Q: What does r2SCAN give for palladium substituting for silver (Pd_Ag) in AgAl₅ (C2/m, #12) (1 in 6)?
A: The cell length a is 14.60 Å, the b-axis lattice constant is 2.896 Å, the cell length c is 4.791 Å, the avg. dopant–NN distance (12 neighbors) is 2.800 Å and the volume change per atom is -0.868 %.

Q: What does PBEsol give for GeSi₃C₃Sn (P3m1, #156)?
A: The cell length a is 3.367 Å and the cell length c is 11.34 Å.

Q: What does PBEsol give for carbon substituting for germanium (C_Ge) in zinc-blende Si₀.₅Ge₀.₅ (3.7% C)?
A: The cell length a is 5.512 Å, the avg. dopant–NN distance (4 neighbors) is 2.033 Å and the volume change per atom is -2.402 %.

Task: estimate the PBEsol result for famatinite-type Cu₃AsSe₄.
Answer: cell length a 5.538 Å and cell length c 10.99 Å
As measured, it has a = 5.57, c = 10.957 Å (tetragonal, sphalerite-like).

Q: What does PBEsol give for phosphorus substituting for oxygen (P_O) (next to 2 Ge and 1 Sn) in ordered Ge₀.₅Sn₀.₅O₂ (Cmmm, #65) (1 in 16)?
A: The cell length a is 6.496 Å, the b-axis lattice constant is 6.819 Å, the cell length c is 3.124 Å, the avg. dopant–NN distance (3 neighbors) is 2.300 Å and the volume change per atom is 6.824 %.

Task: estimate the rVV10 result for boron nitride (P-6m2, #187).
Answer: cell length a 2.516 Å, volumetric mass density 2.285 g/cc, mean nearest-neighbour distance 1.453 Å and average layer-to-layer distance 3.289 Å
In experiments on it, a = 2.504, c = 6.661 Å (α, hexagonal). In experiments on BN (phase not stated), the density is 2.27 g/cm³ (ceramic).

Q: What does PBEsol give for YFeNi₄ (P-6m2, #187)?
A: The cell length a is 4.864 Å, the cell length c is 3.882 Å, the volumetric mass density is 7.922 g/cc, the mean nearest-neighbour distance is 2.464 Å and the average distance between Ni and its 6 nearest neighbours is 2.403 Å.

Task: estimate the PBEsol result for ordered Zr₀.₅Ti₀.₅N (R-3m, #166).
Answer: cell length a 3.108 Å and cell length c 15.17 Å